DFT results

interstitial H in amorphous In-Ga oxide (In:Ga = 1:1), mean over sites, Fermi level at the conduction band minimum, against ½H2 by r2SCAN (remark: a learned potential made the glass; not checked against measurements; some of its traps are shallow in r2SCAN, and may ionise in a larger cell) → formation energy in charge state -1 0.94 eV
CCHCHCHCC on Al-terminated RuAl(100) by optB88-vdW//rev-vdW-DF2 (remark: the same calculation in rev-vdW-DF2 missed its lab check) → formation energy referenced to gas-phase CH4 and H2 8.65 eV
chlorine interstitial defect in amorphous In-Ga-Zn oxide of metal composition In:Ga:Zn = 1:3:6, E_F = E_CBM, with respect to ½Cl2, site geometry at charge -1: chloride ion, d(Cl–Zn) = 2.28 and 2.34 Å by HSE06 (relaxed in HSE06) (remark: a learned potential made the glass; not checked against measurements; one site in one model) → formation energy in charge state -1 -0.89 eV
adsorbed CF3C(O)O on Rh(211) by RPBE//rev-vdW-DF2 (remark: the same calculation in rev-vdW-DF2 missed its lab check) → formation energy ΔE_f with respect to gaseous H2O, CH4, HF and H2 4.59 eV
SiClF2 adsorbed on C54-TiSi2(111) with Si termination by rev-vdW-DF2 (remark: this method missed its lab check) → formation energy ΔE_f with respect to gaseous HF, SiH4, HCl and H2 -3.98 eV
F on O's site in amorphous In-Ga-Zn oxide (In:Ga:Zn = 2:3:1), at an O site originally bonded to Ga at 1.83 Å, In at 2.01 Å, In at 2.33 Å, Fermi level at the conduction band minimum, against ½F2 and ½O2 by r2SCAN (remark: a learned potential made the glass; not checked against measurements; one site in one model; the ion has left its site, so it's more like an interstitial near a neutral vacancy) → formation energy in charge state -1 -0.54 eV
atomic H adsorbed on Mo(110) precovered with 1.1 PhEt per nm², 1.75 nm² cell, PhEt: ethylbenzene by rev-vdW-DF2 (remark: this method missed its lab check on clean surfaces) → formation energy referenced to gas-phase H2 -0.70 eV
Ta(CH3)3(NH3)Cl2* on the N-terminated ε-TaN(10-11) surface by RPBE//rev-vdW-DF2 (remark: the same calculation in rev-vdW-DF2 missed its lab check; some starts fell apart, so it may be short-lived) → formation energy referenced to solid Ta and gas-phase CH4, HCl, NH3 and H2 -0.51 eV